Calculated properties

CO adsorbed on freestanding monolayer h-BN, molecularly adsorbed at 0.74 per nm²; r2SCAN+rVV10; d_min(C_ads···B_surf), nonbonded: 3.20 Å; largest change in C-O bond length on adsorption: 0.001 Å